Simulation summary

crystal & system & theory & remark & high-frequency dielectric constant along a & bb component of the electronic dielectric tensor & electronic (ion-clamped) permittivity along c \\
\hline
perovskite BaTiO$_3$ with 2 Ba replaced by Ca and 2 Ti by Zr in a supercell of 8 formula units & single SQS, zero stress, space group Cm, pseudocubic a ≤ b ≤ c & LDA & the same calculation in PBEsol on the r2SCAN+rVV10 structure missed its lab check & 5.73 & 5.73 & 5.27 \\